Calculated properties

At the r2SCAN+rVV10 level, Ag2 Cl8 Ru1 Sr1 (P1̄) shows a distance to the next valence band of its spin of 0.00 eV.

According to r²SCAN, Ag1 Mg1 O7 P2 (C2) has a distance to the next valence band of its spin of 0.17 eV.

According to r2SCAN+rVV10, Mn1 Te3 Zn2 (Cc) has a distance to the next valence band of its spin of 0.00 eV.

At the r²SCAN level, Ag1 Ca1 O12 P3 Ti1 (R3c) shows a distance to the next valence band of its spin of 0.00 eV.

At the r²SCAN level, V3AsTe3 (P63/m) shows a distance to the next valence band of its spin of 0.00 eV.

At the r2SCAN+rVV10 level, Cm₂PoS₂ (P3̄m1) shows a distance to the next valence band of its spin of 0.00 eV.

At the r²SCAN level, Na1 Pd1 S3 U1 (Cmcm) shows a distance to the next valence band of its spin of 0.00 eV.

According to r2SCAN+rVV10, Br12 La7 Tc1 (R3̄) has a distance to the next valence band of its spin of 0.05 eV.

At the r²SCAN level, Ni1 Np3 O12 Rb2 (R3̄m) shows a distance to the next valence band of its spin of 0.37 eV and a distance to the valence top of the other spin of 0.21 eV.

According to r2SCAN+U, Ce1 Ge4 Mn2 O12 (P4/nbm) has a distance to the next valence band of its spin of 0.00 eV.

At the r2SCAN+rVV10 level, Bi2 Cs3 Te6 U1 (C2/m) shows a distance to the next valence band of its spin of 0.04 eV.

At the r²SCAN level, Cs2 F6 Pd1 Zn1 (Fm3̄m) shows a distance to the next valence band of its spin of 0.47 eV.